Calculated properties

r²SCAN+U gives Fe2AlO4 (space group Imma) a current spin polarization along the optimal direction of 0.0 %, a largest altermagnetic band splitting of 0.00 eV, a mean altermagnetic band splitting of 0.000 eV and an energy gain of the most stable altermagnetic configuration over the lowest non-altermagnetic one of -13.0 meV per magnetic atom.
DFT-r2SCAN predicts that ThFeC (space group P42/mmc) has a current spin polarization along the optimal direction of 0.0 %, a largest altermagnetic band splitting of 0.00 eV and a mean altermagnetic band splitting of 0.000 eV.
DFT-r2SCAN predicts that the silver cobalt fluoride AgCoF₃ (space group Imma, No. 74) has a current spin polarization along the optimal direction of 0.0 %, a largest altermagnetic band splitting of 0.00 eV, a mean altermagnetic band splitting of 0.000 eV and an energy gain of the most stable altermagnetic configuration over the lowest non-altermagnetic one of -24.1 meV per magnetic atom.
r²SCAN+U gives Ca2BiCrO6 (space group Cmc21) a current spin polarization along the optimal direction of 0.0 %, a largest altermagnetic band splitting of 0.00 eV, a mean altermagnetic band splitting of 0.000 eV and an energy gain of the most stable altermagnetic configuration over the lowest non-altermagnetic one of -0.9 meV per magnetic atom.
r²SCAN+U gives 4H-SrMnO3 (space group P63/mmc) a current spin polarization along the optimal direction of 0.0 %, a largest altermagnetic band splitting of 0.00 eV, a mean altermagnetic band splitting of 0.000 eV and an energy gain of the most stable altermagnetic configuration over the lowest non-altermagnetic one of -60.5 meV per magnetic atom.
DFT-r2SCAN predicts that the strontium osmium oxide Sr₃OsO₆ (space group P2₁/c, No. 14) has a current spin polarization along the optimal direction of 0.0 %, a largest altermagnetic band splitting of 0.00 eV, a mean altermagnetic band splitting of 0.000 eV and an energy gain of the most stable altermagnetic configuration over the lowest non-altermagnetic one of -27.4 meV per magnetic atom.
DFT-r2SCAN predicts that delafossite cuprous ferrite (space group R-3m, No. 166) has a current spin polarization along the optimal direction of 0.0 %, a largest altermagnetic band splitting of 0.00 eV and a mean altermagnetic band splitting of 0.000 eV.
DFT-r2SCAN predicts that the lithium ruthenium fluoride LiRuF₆ (space group R-3, No. 148) has a current spin polarization along the optimal direction of 0.0 %, a largest altermagnetic band splitting of 0.00 eV and a mean altermagnetic band splitting of 0.000 eV.
DFT-r2SCAN predicts that the lithium copper chromium oxide Li₂CuCrO₄ (space group Imma, No. 74) has a current spin polarization along the optimal direction of 0.0 %, a largest altermagnetic band splitting of 0.00 eV, a mean altermagnetic band splitting of 0.000 eV and an energy gain of the most stable altermagnetic configuration over the lowest non-altermagnetic one of -76.2 meV per magnetic atom.
r²SCAN+U+rVV10 predicts that the lithium titanium chloride LiTiCl₃ (space group R3c, No. 161) has a current spin polarization along the optimal direction of 0.0 %, a largest altermagnetic band splitting of 0.00 eV, a mean altermagnetic band splitting of 0.000 eV and an energy gain of the most stable altermagnetic configuration over the lowest non-altermagnetic one of -11.0 meV per magnetic atom.
DFT-r2SCAN predicts that the sodium ruthenium fluoride NaRuF₄ (space group Fdd2, No. 43) has a current spin polarization along the optimal direction of 0.0 %, a largest altermagnetic band splitting of 0.00 eV, a mean altermagnetic band splitting of 0.000 eV and an energy gain of the most stable altermagnetic configuration over the lowest non-altermagnetic one of -80.8 meV per magnetic atom.
r²SCAN+U gives the manganese titanium fluoride MnTiF₅ (space group C2/c, No. 15) a current spin polarization along the optimal direction of 0.0 %, a largest altermagnetic band splitting of 0.00 eV, a mean altermagnetic band splitting of 0.000 eV and an energy gain of the most stable altermagnetic configuration over the lowest non-altermagnetic one of -0.3 meV per magnetic atom.